| Formula | Symmetry | Method | Result |
|---|---|---|---|
| C15H17ClN2O | No. 2 | r²SCAN+rVV10 | 2p orbital population per N atom (occupied states) 3.5; N 2p-band center vs. VBM (occupied states) -6.82 eV; 3p orbital population per Cl atom (occupied states) 5.7; Cl 3p-band center vs. VBM (occupied states) -1.84 eV |
| Tl2(SH)Br | P21/m | r²SCAN+rVV10 | 6s orbital population per Tl atom (occupied states) 1.9; Tl 6s-band center vs. VBM (occupied states) -4.14 eV; 6p orbital population per Tl atom (occupied states) 0.9; 1s orbital population per H atom (occupied states) 0.5; H 1s-band center vs. VBM (occupied states) -5.04 eV; 3p orbital population per S atom (occupied states) 4.5 |